First-principles data

crystal; case; functional; remark; shortest bond length Al-Al [Å]; longest bond length Al-Al [Å]; bond length Al-Co (to the adsorbate) [Å]
bare Al(111); "surface Al atom (bonded to 8 Al, and to Co of the adsorbate; 0.1 Å below the adsorbate-free surface's top heavy atom; one of 2 alike) beside the adsorbed product of the step Co(C5H5)(CO)* → Co(C5H5)* + CO* (earlier: CoCp(CO)2 dissociates at its bond to CO), coverage 0.91 per nm²"; r²SCAN+rVV10; the product may have lower forms; 2.63; 2.95; 2.27